At the DFT (PBEsol) level, BeO2 (Pa-3, #205) shows an εs of 13.2.